Compound & Case & Theory & Remark & Result \\
\hline
reaction AlH2(Cp)* → AlH2* + (Cp)* on Al/Ir-terminated IrAl(110) & - & harmonic transition-state theory on RPBE//rev-vdW-DF2 & the barrier may be far too high, as the path may not begin at the reactant's lowest pose & log10 of the reaction probability per gas-surface collision at 300 °C -0.1 \\
decomposition of SiCl4* to SiCl3* + Cl* over silicon-terminated tetragonal MoSi2(112) with preadsorbed oxygen (12.1 atoms/nm²) & 1.24 nm² cell & harmonic transition-state theory on RPBE//rev-vdW-DF2 & the layer has a lower arrangement that the search missed; the surface itself rearranges; may include a further rebuilding of the surface & log10(reaction probability per collision from the gas) at 300 °C, site blocking by the layer ignored -17.4 \\
transfer of one chlorine atom from SiH2Cl2* to the surface, leaving SiH2Cl*, on Co/Si-terminated CoSi(100) at an initial coverage of 20.5 Co* per nm² & 1.17 nm² cell & harmonic transition-state theory on rev-vdW-DF2 & this method missed its lab check on clean surfaces' barriers; the saddle is mainly another motion than the bond's breaking; further bonds break past the saddle & log10 of the reaction probability per gas-surface collision at 300 °C 0.0 \\
cleavage of HCl* to Cl* + H* on Mo(110) with a preadsorbed N adlayer of areal density 8.0 nm⁻² & 1.12 nm² cell & harmonic transition-state theory on rev-vdW-DF2 & this method missed its lab check on clean surfaces' barriers; any barrier to entering the layer is left out & log10(reaction probability per collision from the gas) at 300 °C, site blocking by the layer ignored -4.3 \\
reaction AlH3(N(CH3)3)* → AlH3* + N(CH3)3* on Al-terminated θ-CuAl2(001) precovered with 2.2 acac per nm² & 1.83 nm² cell, acac: acetylacetonate & harmonic transition-state theory on RPBE//rev-vdW-DF2 & the layer has a lower arrangement that the search missed; the surface itself rearranges; the layer rearranges into a higher form than its reference, and a lower one may exist; only an estimate, as no saddle converged; may be too fast, as any rise to the separated fragments isn't counted & log10(reaction probability per collision from the gas) at 300 °C, site blocking by the layer ignored -12.4 \\
the reaction TiCpCl3* → TiCl3* + (Cp)* on Si-terminated C54-TiSi2(111) & - & harmonic transition-state theory on RPBE//rev-vdW-DF2 & DFT didn't follow the whole path & log10 of the reaction probability per gas-surface collision at 300 °C -23.6 \\
the reaction NH3* → NH2* + H* on Ir(111) precovered with 1.9 (EtCp) per nm² & 1.61 nm² cell & harmonic transition-state theory on optB88-vdW//rev-vdW-DF2 & the same calculation in rev-vdW-DF2 missed its lab check on clean surfaces' barriers; any barrier to entering the layer is left out & log10(reaction probability per collision from the gas) at 300 °C, site blocking by the layer ignored -4.9 \\
reaction Ru(PhEt)(chd)* → Ru(cyclo[CH2CHCHCHCHCH])(PhEt)* + H* on Ru(0001) precovered with 5.0 H per nm² & 1.59 nm² cell, PhEt: ethylbenzene, chd: 1,3-cyclohexadiene & harmonic transition-state theory on r2SCAN+rVV10//rev-vdW-DF2 & the same calculation in rev-vdW-DF2 missed its lab check on clean surfaces' barriers; the search may have missed a lower arrangement of the layer; any barrier to entering the layer is left out; may be too fast, as any rise to the separated fragments isn't counted & log10(reaction probability per collision from the gas) at 300 °C, site blocking by the layer ignored 0.0 \\
elementary step Al(C2H5)2I* → Al(C2H5)2* + I* on the Al-terminated (110) surface of γ-TiAl & - & harmonic transition-state theory on r2SCAN+rVV10//rev-vdW-DF2 & the same calculation in rev-vdW-DF2 missed its lab check on barriers; no saddle was found on the path; the slab's lower magnetic state isn't used; a reactant or product has no intact minimum; further bonds break past the saddle & log10 of the reaction probability per gas-surface collision at 300 °C 0.0 \\
the reaction SiHI3* → SiHI2* + I* on Cu(111) & - & harmonic transition-state theory on RPBE//rev-vdW-DF2 & it probably has a faster way to split; a reactant or product has no intact minimum & log10 of the reaction probability per gas-surface collision at 300 °C -10.7 \\
reaction AlH(CH3)2* → AlH(CH3)* + CH3* on Al/Ni-terminated NiAl(110) precovered with 8.5 CO per nm² & 0.94 nm² cell & harmonic transition-state theory on r2SCAN+rVV10//rev-vdW-DF2 & the same calculation in rev-vdW-DF2 missed its lab check on clean surfaces' barriers; any barrier to entering the layer is left out & log10(reaction probability per collision from the gas) at 300 °C, site blocking by the layer ignored -2.9 \\
elementary step Rh(CH2CHCH2)3* → Rh(CH2CHCH2)2(CH2CHCH)* + H* on O-covered Rh(111) with 5.1 preadsorbed O atoms per nm² & 1.57 nm² cell & harmonic transition-state theory on optB88-vdW//rev-vdW-DF2 & the same calculation in rev-vdW-DF2 missed its lab check on clean surfaces' barriers; any barrier to entering the layer is left out; may be too fast, as any rise to the separated fragments isn't counted & log10(reaction probability per collision from the gas) at 300 °C, site blocking by the layer ignored -0.1 \\
AlF2I* → AlFI* + F* on Al/Co-terminated CoAl(110) & - & harmonic transition-state theory on r2SCAN+rVV10//rev-vdW-DF2 & the same calculation in rev-vdW-DF2 missed its lab check on barriers; the slab's lower magnetic state isn't used & log10 of the reaction probability per gas-surface collision at 300 °C 0.0 \\
reaction SiH2I2* → SiH2I* + I* on Si-terminated PtSi(011) (axes b < a < c) precovered with 6.3 Cl per nm² & 1.58 nm² cell & harmonic transition-state theory on RPBE//rev-vdW-DF2 & the barrier may be too high, as the path starts above the reactants' lowest state; the layer rearranges into a higher form than its reference, and a lower one may exist & log10(reaction probability per collision from the gas) at 300 °C, site blocking by the layer ignored -32.2 \\
HCN* → CN* + H* on Hf/N-terminated HfN(100) & - & harmonic transition-state theory on RPBE//rev-vdW-DF2 & - & log10 of the reaction probability per gas-surface collision at 300 °C 0.0 \\
reaction CH3C(CH2)CH3* → CH3C(CH2)CH2* + H* on Al-terminated RuAl(100) precovered with 1.9 tmm per nm² & 1.07 nm² cell, tmm: trimethylenemethane & harmonic transition-state theory on RPBE//rev-vdW-DF2 & any barrier to entering the layer is left out & log10(reaction probability per collision from the gas) at 300 °C, site blocking by the layer ignored -16.6 \\